First-principles data

## reactant complex of the gas-phase reaction Hf(N(CH3)2)3Cp + HOSiH2OSiH2OH → Hf(OSiH2OSiH2OH)(N(CH3)2)3 + CpH, singlet; second reactant: a molecular model of a pair of neighbouring silanols; surface modeled: silica
ωB97X-D3(BJ) results
r_Hf–C (bond cleaved in the reaction): 2.50 Å
MBO(Hf–C) for the bond broken during the reaction: 1.77
r_H–O (bond cleaved in the reaction): 0.97 Å
MBO(H–O) for the bond broken during the reaction: 0.89
Hf–O separation for the bond created by the reaction: 2.24 Å
Mayer bond order for the hafnium–oxygen bond established in the course of the reaction: 0.37

## gas-phase reaction Hf(MeCp)2(CH3)2 + cyclo[CH2SiH2CH2SiH2] → Hf(CH2SiH2CH2SiH2CH3)(MeCp)2(CH3), second reactant: a molecular model of a carbosilane ring of two Si; surface modeled: a low-k organosilicate
ωB97X-D3(BJ) results
r(Hf···C) in the product (cleaved bond): 6.08 Å
Mayer bond index for the cleaved Hf-C bond in the product: 0.00
product Hf-C bond length (bond formed by the reaction): 2.25 Å
Mayer bond order of the new Hf-C bond in the product: 0.94
product Si-C bond length (bond formed by the reaction): 1.87 Å
Mayer bond order of the new Si-C bond in the product: 1.10

## gas-phase reaction HfCpCl3 + Si(NH2)4 → Hf(NHSi(NH2)3)Cl3 + CpH, second reactant: a molecular model of an amino group; surface modeled: silicon nitride
ωB97X-D3(BJ) results
first reactant's reacting Hf–C bond length: 2.47 Å
MBO(Hf–C) for the reacting bond in the first reactant: 1.82
Hirshfeld charge q_Hf in reactant 1: 0.56 e
second reactant's reacting H–N bond length: 1.01 Å
BO_Mayer(H–N) of the reacting bond in reactant 2: 0.95

## reactant complex of the gas-phase reaction HfCpCl3 + Si(NH2)(OSiH3)3 → Hf(NH2)Cl3 + Si(OSiH3)3(cyclo[CHCHCHCHCH]), singlet; second reactant: a molecular model of an amino group on oxide; surface modeled: silicon oxynitride
ωB97X-D3(BJ) results
r_Hf–C (bond cleaved in the reaction): 2.46 Å
MBO(Hf–C) for the bond broken during the reaction: 1.88
r_Si–N (bond cleaved in the reaction): 1.77 Å
MBO(Si–N) for the bond broken during the reaction: 1.01
Hf–N separation for the bond created by the reaction: 2.38 Å
Mayer bond order for the hafnium–nitrogen bond established in the course of the reaction: 0.43